Within HSE06, CdHg2Zn2O5 in R3m is found to have a formation energy from the elements of -0.8 eV per atom. Within r2SCAN, Ba2Au in P-3m1, No. 164 (strained +1.5% in shear between [11-20] and [0001]) (remark: without LO-TO splitting) is found to have a highest phonon wavenumber at q = 0 (without LO–TO splitting) of 85 1/cm. LiS8 in P-1, No. 2 (under 6 GPa) was studied in HSE06+D3(BJ), where its atomic volume equals 17 Å³/atom. GeSc2Te4 in R-3m was studied in rVV10, where its min. optical phonon freq. at Γ (imag. as negative) equals 41.36 1/cm.